Simulation summary

Calculations on Ca3Ni7Zn2 [R-3m] with r2SCAN meta-GGA yield an electronic density of states at the Fermi level N(EF) of 0.72 per eV per atom.

With r2SCAN+rVV10, we obtain for BaZnMnSe3 [Cmcm] a stiffness matrix element C11 of 98.3 GPa, a stiffness matrix element C12 of 34.5 GPa, a stiffness matrix element C13 of 28.4 GPa, a stiffness matrix element C22 of 75.3 GPa, a stiffness matrix element C23 of 26.3 GPa and a stiffness matrix element C33 of 77.6 GPa.

With r2SCAN meta-GGA, we obtain for Sc₆Pt₅Ge [P2/m] a K0 of 135 GPa.

With r2SCAN meta-GGA, we obtain for Y2Co2Zn [Immm] a nearest-neighbour Co–Co distance of 2.37 Å, a NN Co–Zn separation of 2.52 Å and a NN Y–Co separation of 2.95 Å.

With r2SCAN meta-GGA, we obtain for Hf₄GaSb [P4/mcc] a L* (CIELAB colour) of 74, a CIELAB a* (+ red, − green) of 1, a CIELAB b* of 0.00 and a CIELAB chroma C* of 1.

With r2SCAN meta-GGA, we obtain for Sc4MgZn [P4/mmm] a shear modulus G of 36.4 GPa, a Young's modulus of 90.4 GPa, a negative ratio of transverse to axial strain of 0.24, a mass density of 3.32 g/cm^3, a hydrostatic bulk modulus of 58.6 GPa and a universal elastic anisotropy (AU) of 1.9.

With r2SCAN meta-GGA, we obtain for Sc2ZrNiAu2Al3 [Amm2] (remark: metallic, and in good metals electrons carry most of the heat) a K/μ of 2.56, a longitudinal sound velocity of 5.05 km/s, a transverse sound velocity of 2.56 km/s, an average speed of sound of 2.87 km/s, a T_Debye of 328 K and a minimum lattice contribution to the thermal conductivity of 0.84 W m⁻¹ K⁻¹.

Calculations on Gd₂Fe₁₂P₇ [Pm] with r2SCAN meta-GGA yield a mean Bader effective charge QB of Gd of 1.52 e, a mean Bader effective charge QB of Fe of 0.40 e and a mean Bader effective charge QB of P of -1.11 e.